{"compound": "hexagonal lanthanum oxide", "method": "hybrid DFT (HSE06)", "theoretical smallest direct gap [eV]": 5.494, "observed": "La2O3 (C-form, Ia-3): optical gap = 5.6 eV (film, onset of strong absorption, UV absorption edge)"}
{"compound": "TiMo5Co4Si6", "space_group": "Amm2", "method": "DFT (PBE)", "D(E) averaged from about 0.4 eV below to about 0.4 eV above EF [states/eV per atom]": 0.661, "mixing energy relative to Ti3Co2Si3 and Mo3Co2Si3 in the Cmcm structure [meV atom⁻¹]": -27.23}
{"compound": "TaNbWC3", "space_group": "I4mm", "system": "(110) facet, 4.4 Å thick layer", "method": "DFT (PBE)", "work function φ [eV]": 3.66}
{"compound": "Zn2SiO4", "space_group": "I-42d", "system": "Sb substituting for Si, 1 in 4", "method": "DFT (PBE)", "remark": "doubtful: it includes the strain energy of another functional's geometry", "substitution energy [eV]": 5.79}